Simulation summary

[DFT-r2SCAN] amorphous In-Ga oxide (In:Ga = 1:2), In atom (with a share of the trapped electrons; neighbours O at 2.17, 2.19, 2.20 and 2.25 Å; nearest metal In at 2.94 Å; 1.91 Å from the defect) at an O vacancy holding one H (charge -1; as H on metal; the missing O was bonded to 2 In and 1 Ga; nearest metals In at 1.9 Å, In at 1.9 Å, Ga at 1.9 Å, In at 3.3 Å and Ga at 3.5 Å) (remark: not checked against measurements; a learned potential made the glass; metals trap two of the electrons, and in HSE06 such forms are almost never as stable as charge +1; without the cell's charged background, about 0.2 eV higher per unit of positive charge; with the core hole its sign may differ): initial-state In 1s binding-energy shift (relative to its element's mean in the defect-free film) = 0.32 eV, initial-state In 1s binding-energy shift (relative to the same atom without the defect) = 0.33 eV
[DFT-r2SCAN] amorphous form of In2O3, In atom (with a share of the trapped electrons; neighbours O at 2.14, 2.17, 2.19, 2.21 and 2.32 Å; nearest metal In at 3.00 Å; 2.94 Å from the defect) at interstitial H (charge -1; as a hydroxyl; nearest metals In at 2.3 Å, In at 2.6 Å, In at 2.7 Å, In at 2.9 Å and In at 3.0 Å) (remark: not checked against measurements; a learned potential made the glass; metals trap two of the electrons, and in HSE06 such forms are almost never as stable as charge +1; includes a lasting rearrangement of the glass; without the cell's charged background, about 0.2 eV higher per unit of positive charge; with the core hole its sign may differ): initial-state In 1s binding-energy shift (relative to its element's mean in the defect-free film) = 0.49 eV, initial-state In 1s binding-energy shift (relative to the same atom without the defect) = 0.42 eV
[DFT-r2SCAN] a-InGaZnO (In:Ga:Zn = 2:1:3), In atom (bonded to 5 O; 3.96 Å from the defect) at an O vacancy holding one H (charge +1; as H on metal; the missing O was bonded to 2 In, 1 Ga and 1 Zn; nearest metals Ga at 1.7 Å, In at 2.2 Å, In at 2.5 Å, Zn at 2.5 Å and Ga at 3.2 Å) (remark: not checked against measurements; a learned potential made the glass; without the cell's charged background, about 0.2 eV higher per unit of positive charge; with the core hole its sign may differ): initial-state In 1s binding-energy shift (relative to its element's mean in the defect-free film) = 0.14 eV, initial-state In 1s binding-energy shift (relative to the same atom without the defect) = 0.10 eV
[DFT-r2SCAN] a-InGaZnO (In:Ga:Zn = 3:1:1), In atom (bonded to 5 O; to 6 O without the defect; 2.46 Å from the defect) at an O vacancy holding one H (charge +1; as H on metal; the missing O was bonded to 2 In and 2 Zn; nearest metals Zn at 1.7 Å, Zn at 1.8 Å, In at 2.5 Å, In at 2.7 Å and Zn at 3.6 Å) (remark: not checked against measurements; a learned potential made the glass; without the cell's charged background, about 0.2 eV higher per unit of positive charge; with the core hole its sign may differ): initial-state In 1s binding-energy shift (relative to its element's mean in the defect-free film) = 0.28 eV, initial-state In 1s binding-energy shift (relative to the same atom without the defect) = 0.42 eV
[DFT-r2SCAN] amorphous In-Ga oxide (In:Ga = 2:1), In atom (bonded to 6 O; 3.47 Å from the defect) at an O vacancy holding two H (charge +2; as one H on metal and a hydroxyl; the missing O was bonded to 1 In and 2 Ga; nearest metals Ga at 1.8 Å, Ga at 2.0 Å, In at 2.6 Å, In at 3.3 Å and In at 3.3 Å) (remark: not checked against measurements; a learned potential made the glass; includes a lasting rearrangement of the glass; without the cell's charged background, about 0.2 eV higher per unit of positive charge; with the core hole its sign may differ): initial-state In 1s binding-energy shift (relative to its element's mean in the defect-free film) = 0.06 eV, initial-state In 1s binding-energy shift (relative to the same atom without the defect) = 0.17 eV
[DFT-r2SCAN] a-InGaZnO (In:Ga:Zn = 10:1:1), In atom (bonded to 5 O; 3.38 Å from the defect) at interstitial H (charge -1; as a hydroxyl; nearest metals In at 2.6 Å, In at 2.6 Å, In at 2.8 Å, In at 2.9 Å and Zn at 2.9 Å) (remark: not checked against measurements; a learned potential made the glass; metals trap two of the electrons, and in HSE06 such forms are almost never as stable as charge +1; includes a lasting rearrangement of the glass; without the cell's charged background, about 0.2 eV higher per unit of positive charge; with the core hole its sign may differ): initial-state In 1s binding-energy shift (relative to its element's mean in the defect-free film) = -0.07 eV, initial-state In 1s binding-energy shift (relative to the same atom without the defect) = -0.05 eV
[DFT-r2SCAN] a-InGaZnO (In:Ga:Zn = 1:4:1), In atom (neighbours O at 2.01, 2.05, 2.09, 2.18 and 2.37 Å; nearest metal Ga at 3.20 Å; 2.63 Å from the defect) at interstitial H (charge +1; as a hydroxyl; nearest metals Ga at 2.4 Å, Zn at 2.5 Å, In at 2.6 Å, In at 2.8 Å and Zn at 3.4 Å) (remark: not checked against measurements; a learned potential made the glass; without the cell's charged background, about 0.2 eV higher per unit of positive charge; with the core hole its sign may differ): initial-state In 1s binding-energy shift (relative to its element's mean in the defect-free film) = 0.13 eV, initial-state In 1s binding-energy shift (relative to the same atom without the defect) = 0.57 eV
[DFT-r2SCAN] amorphous In-Zn oxide (In:Zn = 2:1), In atom (neighbours O at 2.09, 2.16, 2.19, 2.23 and 2.32 Å; H at 1.87 Å; nearest metal In at 3.00 Å; 1.87 Å from the defect) at interstitial H (charge -1; as H on metal; nearest metals In at 1.9 Å, In at 1.9 Å, In at 2.5 Å, In at 3.1 Å and In at 3.4 Å) (remark: not checked against measurements; a learned potential made the glass; the structure isn't a minimum in HSE06; usually not the lowest form at this charge; includes a lasting rearrangement of the glass; without the cell's charged background, about 0.2 eV higher per unit of positive charge; with the core hole its sign may differ): initial-state In 1s binding-energy shift (relative to its element's mean in the defect-free film) = 0.07 eV, initial-state In 1s binding-energy shift (relative to the same atom without the defect) = -0.04 eV
[DFT-r2SCAN] amorphous oxide of In and Zn in the atomic ratio 1:2, In atom (bonded to 5 O; 3.68 Å from the defect) at an O vacancy holding one H (charge +1; as H on metal; the missing O was bonded to 3 Zn; nearest metals Zn at 1.7 Å, Zn at 1.8 Å, Zn at 2.7 Å, Zn at 2.9 Å and Zn at 3.2 Å) (remark: not checked against measurements; a learned potential made the glass; without the cell's charged background, about 0.2 eV higher per unit of positive charge; with the core hole its sign may differ): initial-state In 1s binding-energy shift (relative to its element's mean in the defect-free film) = -0.27 eV, initial-state In 1s binding-energy shift (relative to the same atom without the defect) = -0.20 eV
[DFT-r2SCAN] a-InGaZnO (In:Ga:Zn = 3:2:1), In atom (bonded to 6 O; 2.63 Å from the defect) at interstitial H (charge +1; as a hydroxyl; nearest metals Ga at 2.4 Å, In at 2.6 Å, Ga at 2.7 Å, Ga at 3.1 Å and Ga at 3.2 Å) (remark: not checked against measurements; a learned potential made the glass; includes a lasting rearrangement of the glass; without the cell's charged background, about 0.2 eV higher per unit of positive charge; with the core hole its sign may differ): initial-state In 1s binding-energy shift (relative to its element's mean in the defect-free film) = -0.02 eV, initial-state In 1s binding-energy shift (relative to the same atom without the defect) = -0.10 eV
[DFT-r2SCAN] amorphous oxide of In and Ga in the atomic ratio 3:1, In atom (bonded to 5 O; 3.55 Å from the defect) at interstitial H (charge -1; as a hydroxyl; nearest metals In at 2.5 Å, In at 2.6 Å, In at 2.8 Å, In at 3.0 Å and In at 3.3 Å) (remark: not checked against measurements; a learned potential made the glass; it may ionize in a larger cell; metals trap two of the electrons, and in HSE06 such forms are almost never as stable as charge +1; without the cell's charged background, about 0.2 eV higher per unit of positive charge; with the core hole its sign may differ): initial-state In 1s binding-energy shift (relative to its element's mean in the defect-free film) = -0.31 eV, initial-state In 1s binding-energy shift (relative to the same atom without the defect) = 0.09 eV
[DFT-r2SCAN] a-InGaZnO (In:Ga:Zn = 5:1:6), In atom (bonded to 5 O; 2.83 Å from the defect) at an O vacancy (charge +2; the missing O was bonded to 3 In and 1 Ga; nearest metals In at 2.4 Å, In at 2.5 Å, Ga at 2.6 Å, In at 2.8 Å and Zn at 3.4 Å) (remark: not checked against measurements; a learned potential made the glass; without the cell's charged background, about 0.2 eV higher per unit of positive charge; with the core hole its sign may differ): initial-state In 1s binding-energy shift (relative to its element's mean in the defect-free film) = 0.00 eV, initial-state In 1s binding-energy shift (relative to the same atom without the defect) = 0.21 eV
[DFT-r2SCAN] a-InGaZnO (In:Ga:Zn = 2:1:2), In atom (neighbours O at 2.06, 2.06, 2.19 and 2.22 Å; H at 1.85 and 2.37 Å; nearest metal In at 3.12 Å; 1.85 Å from the defect) at an O vacancy holding two H (charge 0; as two H on metals; the missing O was bonded to 1 In, 1 Ga and 1 Zn; nearest metals Ga at 1.7 Å, Zn at 2.1 Å, In at 2.2 Å, Zn at 3.4 Å and Ga at 3.5 Å) (remark: not checked against measurements; a learned potential made the glass; with the core hole its sign may differ): initial-state In 1s binding-energy shift (relative to its element's mean in the defect-free film) = 0.10 eV, initial-state In 1s binding-energy shift (relative to the same atom without the defect) = 0.32 eV
[DFT-r2SCAN] amorphous oxide of In and Ga in the atomic ratio 1:1, In atom (bonded to 5 O; 3.27 Å from the defect) at an O vacancy holding one H (charge -1; as H on metal; the missing O was bonded to 3 In and 1 Ga; nearest metals Ga at 1.7 Å, In at 2.0 Å, In at 2.4 Å, In at 2.7 Å and In at 2.9 Å) (remark: not checked against measurements; a learned potential made the glass; the structure isn't a minimum in HSE06; it may ionize in a larger cell; metals trap two of the electrons, and in HSE06 such forms are almost never as stable as charge +1; without the cell's charged background, about 0.2 eV higher per unit of positive charge; with the core hole its sign may differ): initial-state In 1s binding-energy shift (relative to its element's mean in the defect-free film) = 0.18 eV, initial-state In 1s binding-energy shift (relative to the same atom without the defect) = 0.06 eV
[DFT-r2SCAN] a-InGaZnO (In:Ga:Zn = 2:1:1), In atom (bonded to 6 O; 3.18 Å from the defect) at an O vacancy with one H 2.6 Å away (charge -1; as H on metal; the missing O was bonded to 1 In, 1 Ga and 2 Zn; the metals nearest to the vacant site are Ga at 1.6 Å, In at 1.7 Å, Zn at 2.2 Å, Zn at 2.3 Å and Zn at 3.6 Å) (remark: not checked against measurements; a learned potential made the glass; metals trap two of the electrons, and in HSE06 such forms are almost never as stable as charge +1; without the cell's charged background, about 0.2 eV higher per unit of positive charge; with the core hole its sign may differ): initial-state In 1s binding-energy shift (relative to its element's mean in the defect-free film) = 0.30 eV, initial-state In 1s binding-energy shift (relative to the same atom without the defect) = 0.09 eV
[DFT-r2SCAN] amorphous In-Zn oxide (In:Zn = 5:1), In atom (bonded to 6 O; 3.76 Å from the defect) at an O vacancy holding one H (charge -1; as H on metal; the missing O was bonded to 4 In; nearest metals In at 2.0 Å, In at 2.2 Å, In at 2.3 Å, In at 2.4 Å and Zn at 3.3 Å) (remark: not checked against measurements; a learned potential made the glass; it may ionize in a larger cell; metals trap two of the electrons, and in HSE06 such forms are almost never as stable as charge +1; without the cell's charged background, about 0.2 eV higher per unit of positive charge; with the core hole its sign may differ): initial-state In 1s binding-energy shift (relative to its element's mean in the defect-free film) = -0.22 eV, initial-state In 1s binding-energy shift (relative to the same atom without the defect) = -0.09 eV
[DFT-r2SCAN] amorphous oxide of In and Zn in the atomic ratio 1:3, In atom (with a share of the trapped electrons; neighbours O at 2.19, 2.22, 2.29 and 2.38 Å; nearest metal Zn at 2.82 Å; 2.88 Å from the defect) at interstitial H (charge -1; as a hydroxyl; nearest metals Zn at 2.4 Å, Zn at 2.7 Å, Zn at 2.7 Å, In at 2.8 Å and In at 2.9 Å) (remark: not checked against measurements; a learned potential made the glass; it may ionize in a larger cell; metals trap two of the electrons, and in HSE06 such forms are almost never as stable as charge +1; includes a lasting rearrangement of the glass; without the cell's charged background, about 0.2 eV higher per unit of positive charge; with the core hole its sign may differ): initial-state In 1s binding-energy shift (relative to its element's mean in the defect-free film) = 0.17 eV, initial-state In 1s binding-energy shift (relative to the same atom without the defect) = 0.19 eV
[DFT-r2SCAN] a-InGaZnO (In:Ga:Zn = 2:3:1), In atom (with a share of the trapped electrons; neighbours O at 2.12, 2.13, 2.15 and 2.16 Å; nearest metal In at 2.84 Å; 2.08 Å from the defect) at an O vacancy (charge 0; the missing O was bonded to 3 In; nearest metals In at 1.4 Å, In at 2.1 Å, In at 2.2 Å, Ga at 3.1 Å and Zn at 3.3 Å) (remark: not checked against measurements; a learned potential made the glass; with the core hole its sign may differ): initial-state In 1s binding-energy shift (relative to its element's mean in the defect-free film) = 0.28 eV, initial-state In 1s binding-energy shift (relative to the same atom without the defect) = 0.56 eV
[DFT-r2SCAN] amorphous oxide of In and Zn in the atomic ratio 1:1, In atom (bonded to 5 O; 2.84 Å from the defect) at interstitial H (charge +1; as a hydroxyl; nearest metals In at 2.6 Å, In at 2.7 Å, In at 2.7 Å, In at 2.8 Å and In at 2.9 Å) (remark: not checked against measurements; a learned potential made the glass; without the cell's charged background, about 0.2 eV higher per unit of positive charge; with the core hole its sign may differ): initial-state In 1s binding-energy shift (relative to its element's mean in the defect-free film) = 0.12 eV, initial-state In 1s binding-energy shift (relative to the same atom without the defect) = 0.12 eV
[DFT-r2SCAN] amorphous In-Ga-Zn oxide (In:Ga:Zn = 1:2:1), In atom (bonded to 6 O; 3.52 Å from the defect) at an O vacancy with one H 3.9 Å away (charge -1; as H on metal; the missing O was bonded to 1 In, 2 Ga and 1 Zn; the metals nearest to the vacant site are Ga at 1.8 Å, In at 2.0 Å, In at 2.2 Å, Zn at 2.5 Å and In at 3.2 Å) (remark: not checked against measurements; a learned potential made the glass; the structure isn't a minimum in HSE06; metals trap two of the electrons, and in HSE06 such forms are almost never as stable as charge +1; without the cell's charged background, about 0.2 eV higher per unit of positive charge; with the core hole its sign may differ): initial-state In 1s binding-energy shift (relative to its element's mean in the defect-free film) = 0.35 eV, initial-state In 1s binding-energy shift (relative to the same atom without the defect) = 0.06 eV
[DFT-r2SCAN] amorphous In-Ga-Zn oxide (In:Ga:Zn = 4:1:1), In atom (bonded to 6 O; 3.52 Å from the defect) at interstitial H (charge +1; as a hydroxyl; nearest metals Zn at 2.4 Å, Zn at 2.5 Å, In at 2.6 Å, Ga at 2.6 Å and Ga at 2.8 Å) (remark: not checked against measurements; a learned potential made the glass; without the cell's charged background, about 0.2 eV higher per unit of positive charge; with the core hole its sign may differ): initial-state In 1s binding-energy shift (relative to its element's mean in the defect-free film) = 0.47 eV, initial-state In 1s binding-energy shift (relative to the same atom without the defect) = 0.04 eV
[DFT-r2SCAN] a-InGaZnO (In:Ga:Zn = 3:1:2), In atom (with a share of the trapped electrons; neighbours O at 2.15, 2.21, 2.24, 2.28 and 2.40 Å; nearest metal In at 2.78 Å; 2.86 Å from the defect) at interstitial H (charge -1; as a hydroxyl; nearest metals Ga at 2.3 Å, Zn at 2.5 Å, In at 2.6 Å, In at 2.8 Å and Zn at 2.8 Å) (remark: not checked against measurements; a learned potential made the glass; it may ionize in a larger cell; metals trap two of the electrons, and in HSE06 such forms are almost never as stable as charge +1; without the cell's charged background, about 0.2 eV higher per unit of positive charge; with the core hole its sign may differ): initial-state In 1s binding-energy shift (relative to its element's mean in the defect-free film) = 0.10 eV, initial-state In 1s binding-energy shift (relative to the same atom without the defect) = -0.30 eV
[DFT-r2SCAN] amorphous InGaZnO4 (cooled at 3 K/ps), In atom (bonded to 5 O; 3.53 Å from the defect) at interstitial H (charge -1; as H on metal; nearest metals In at 1.8 Å, Zn at 2.5 Å, Ga at 2.9 Å, In at 3.1 Å and Ga at 3.1 Å) (remark: not checked against measurements; a learned potential made the glass; usually not the lowest form at this charge; includes a lasting rearrangement of the glass; without the cell's charged background, about 0.2 eV higher per unit of positive charge; with the core hole its sign may differ): initial-state In 1s binding-energy shift (relative to its element's mean in the defect-free film) = -0.04 eV, initial-state In 1s binding-energy shift (relative to the same atom without the defect) = -0.04 eV
[DFT-r2SCAN] a-InGaZnO (In:Ga:Zn = 1:3:2), In atom (bonded to 6 O; 3.74 Å from the defect) at an O vacancy holding two H (charge +2; as one H on metal and a hydroxyl; the missing O was bonded to 2 Ga and 2 Zn; nearest metals Zn at 1.5 Å, Ga at 1.9 Å, Zn at 2.2 Å, Ga at 2.3 Å and Ga at 3.3 Å) (remark: not checked against measurements; a learned potential made the glass; without the cell's charged background, about 0.2 eV higher per unit of positive charge; with the core hole its sign may differ): initial-state In 1s binding-energy shift (relative to its element's mean in the defect-free film) = -0.03 eV, initial-state In 1s binding-energy shift (relative to the same atom without the defect) = 0.32 eV